Computed values

| formula | space group | functional | result |
|---|---|---|---|
| Cs2Ge2O5 | Cc | DFT-r2SCAN | volume 21 Å³ per atom |
| monoclinic K5InB6O12 | C2 | DFT-HSE06 | calculated least direct gap 4.22 eV |
| hexagonal KLuZn2Ge2 | P-6m2 | DFT-r2SCAN | magnetic moment 0.0 μB per atom |
| tetragonal RbAg2HS2 | I4mm | DFT-r2SCAN | formation energy -0.5 eV per atom |